Calculated properties

When the gas-phase dissociative ionization e⁻ + MoCpMe(CO) → MoMe(CO)⁺ + Cp + 2 e⁻ is calculated with ωB97M-V//ωB97X-D3(BJ) (remark: not checked against measurements; a ground state's spin is unsure), the thermochemical threshold energy at 0 K is 10.68 eV.

We ran r2SCAN+rVV10 on adsorbed ZrCl4 on hydroxylated bixbyite-type Y2O3(111), 3.1 bridging OH/nm² (non-dissociative adsorption, θ = 0.52 nm⁻²) (remark: at best metastable, as a reacted form is lower in r2SCAN+rVV10; a bond of the surface opens) and found that its net Bader charge on the adsorbate is -0.40 e and its vacuum level shift on adsorption is 1.33 eV.

We ran rev-vdW-DF2 on the reaction cyclo[C(CH2CH3)(SiCl)CHCHCHCH]* → (EtCp)* + SiCl* on Ni/Si-terminated NiSi(010) (axes b < a < c) and found that its C-Si distance in the transition state (breaking bond) is 2.84 Å, its magnitude of the transition state's imaginary frequency (rigid slab) is 127 cm-1, its net Bader charge on the adsorbate in the transition state is -1.25 e and its zero-point correction to the forward barrier is -0.06 eV.

When the reaction TiCl(OH)(g) → Ti(OH)(g) + Cl(g) is calculated with r2SCAN-D4//ωB97X-D3(BJ) (remark: not checked against measurements; a ground state's spin is unsure), the bond dissociation energy at 0 K is 5.19 eV.